DFT results

According to SOGGA11, Ir5CoAl4 (P4/mmm) has a volume of 13.6 Å³/atom.
At the DD-PBE0 level, AuCs5O2Se (#123) shows a theoretical band gap of 3.17 eV.
According to r2SCAN, Cs3H2F (#164) has an onset of strong absorption (10 per μm) of 3.566 eV, a reflectance at 589 nm of 7.060 %, a refractive index at 589 nm of 1.724, an extinction coefficient at 589 nm of 0.000, a refractive index at 193 nm of 1.700 and an extinction coefficient at 193 nm of 0.439.
At the HSE06@PBE level, Sr4Te3S (Pm-3m) shows a theoretical band gap of 2.70 eV.
According to r2SCAN, PdCrP (#189) (120° spin structure) has a magnetic moment of 0.00 μB/atom.
According to MACE-MPA-0 (machine-learned potential), Ti7LaO12 (#204) has a bulk modulus of 221 GPa.
At the PBEsol level, MnSbS2Br (#12) (-3% equibiaxial strain in (001), other strain components zero) shows a largest spin moment on one atom of 4.272 μB, an energy relative to the unstrained cell of 16.45 meV/atom and a mean in-plane stress, positive in tension of -4.201 GPa.
According to SevenNet-l3i5 (machine-learned potential), UKF6 (#148) (remark: without LO-TO splitting) has a highest zone-center phonon of 569 cm-1.
At the mBJ level, Zn5Mg2O7 (#44) (Imm2 ordering, 29% unlike pairs) shows a theoretical smallest direct gap of 2.916 eV.
At the HSEsol level, Al2BN2As (#156) (with the lattice vectors of Al2BN2P) shows a density of states within about 0.4 eV of the Fermi level of 0.110 states/eV per atom.
At the r2SCAN level, Cr3Ta3C2N4 (#156) shows a volume of 10.0 Å³/atom.
According to r2SCAN, ZrTa3Pt2Ge4 (P1) (P1 order with 44% unlike pairs) has a formation energy of -0.45 eV/atom.
At the PBEsol+SOC level, Ga2CuIr2FeTi2 (#115) (biaxially strained by -1% in the (001) plane) shows a theoretical band gap of 0.00 eV.
At the r2SCAN+D3(BJ) level, Ga4Al4Te3SeS4 (P3m1) (-1.5% uniaxial strain along [11-20]) shows a theoretical band gap of 1.14 eV.
At the r2SCAN+D3(BJ) level, CdI2-type NiO2 (-1.6% uniaxial strain parallel to [1-100]) shows an energy relative to the unstrained cell of 2.854 meV/atom and a uniaxial stress, positive in tension of -5.794 GPa.
According to r2SCAN+D3(BJ)-ATM, α-Y2Si2O7 has a theoretical band gap of 5.47 eV.
According to TASK, Sn2GeS6 (R-3) has a hole mass (harmonic mean over directions) of 1.446 m_e.
According to HSE06, MoTaTi4Zr2Ge4 (#107) has a theoretical band gap of 0.00 eV.
At the PBEsol+DMFT level, PtPd2Te3Se3 (R3) shows a largest lasting moment of a d shell in the paramagnet of 0.033 μB, a largest instantaneous moment of a d shell of 0.869 μB and a mass enhancement of the quasiparticles of 1.020.
At the PET-OMat-S (machine-learned potential) level, PbCoMn2 (#216) shows a formation energy of 0.40 eV/atom.
At the r2SCAN level, CuCo2Zn2O5 (#38) shows a density of 6.392 g/cm³, a mean distance to the nearest neighbour of 1.944 Å, a lattice constant a of 2.865 Å, a lattice constant b of 3.847 Å, a lattice constant c of 18.49 Å and a mean distance from the Zn site to its 8 nearest neighbours of 2.345 Å.
According to r2SCAN, Al2B6N5P3 (#156) (ε = +2% along [1-100], all other strain components zero) has a theoretical band gap of 0.51 eV.
At the HSE06 level, PuRuB4 (Cmmm) (+3% uniaxial strain along [010]) (remark: not the ground state) shows a magnetic moment of 0.84 μB/atom.
At the rMS-RPBEl level, Al2Pu (#227) (remark: not the ground state) shows a formation energy of -0.45 eV/atom. In the lab, it shows a formation enthalpy of -140 kJ/mol.
At the r2SCAN level, stannite HgCu2GeS4 (-1% uniaxial strain parallel to [100]) shows an energy relative to the unstrained cell of 0.312 meV/atom and a uniaxial stress, positive in tension of -0.499 GPa.
According to HSE06, Pb2CdBr6 (#166) has a theoretical band gap of 3.33 eV.
At the rev-vdW-DF2 level, PAt3 (#148) (biaxially strained by +1.5% in the (0001) plane) shows a volume of 38.3 Å³/atom.
At the PET-OMat-S (machine-learned potential) level, AlZnPd2Sr (#119) shows a lowest optical phonon at the zone centre (negative if imaginary) of 82.91 cm⁻¹.
At the r2SCAN level, PbCdMg3SeTe4 (#8) (remark: without LO-TO splitting) shows a highest zone-center phonon of 270 cm-1.
According to PBEsol, AlPt5Ti4 (#123) has a formation energy of -0.96 eV/atom.
According to PBEsol, ZnCd2Mg3Te6 (#115) (+0.5% uniaxial strain parallel to [001]) has an energy relative to the unstrained cell of 0.051 meV/atom and a uniaxial stress, positive in tension of 0.125 GPa.
According to r2SCAN, Mn2Ti7 (#12) (biaxially strained by +0.8% in the (001) plane) has a lattice constant a of 10.16 Å, a lattice constant b of 3.065 Å, a lattice constant c of 9.546 Å, a density of 5.263 g/cm³, a mean distance to the nearest neighbour of 2.536 Å and a shortest distance from Ti to its first shell of neighbours of 2.488 Å.